DFT results

We ran HSE06 on NbMo3 (Immm) (at 8 GPa) and found that its calculated energy gap is 0.00 eV.
When Sc2SbBi (P63/mmc) is calculated with rSCAN, the calculated energy gap is 0.00 eV.
When SrScCuTe3 (P21/m) is calculated with HSE06, the calculated energy gap is 0.90 eV.
When MgGa2Se3Te (P1) is calculated with rMS-RPBEl, the calculated energy gap is 1.93 eV.